PtZr2 (Pnma, orthorhombic), treated as non-magnetic by DFT-r2SCAN → volume 20.9 Å3/atom
cesium tetrachlorochromate(II) (C2/c, monoclinic) by r2SCAN+U → volume 32.9 Å3/atom
TiHfTe (C2/m, monoclinic) by r2SCAN+rVV10 → volume 22.3 Å3/atom
PtGeI6 (R3, rhombohedral) by rev-vdW-DF2 → volume 35.3 Å3/atom
LaPtAu (F-43m) by DFT-r2SCAN → volume 27.7 Å3/atom
RhLiH3 (Pm-3m, cubic) by DFT-r2SCAN → volume 7.8 Å3/atom
Mg4BaGeAs2 (R-3m, rhombohedral) by r2SCAN+rVV10 → volume 24.7 Å3/atom
ScCuTe2 (P3m1, trigonal) by DFT-r2SCAN → volume 25.9 Å3/atom